RPBE gives the (10-10) surface of Ga38As33 [P31m] (remark: relaxed again to a volume 9% larger than its try's) an adsorption energy of CO by RPBE of -0.35 eV, an adsorption energy of H2O by RPBE of -0.55 eV and an adsorption energy of CO less that of H2O by RPBE of 0.19 eV.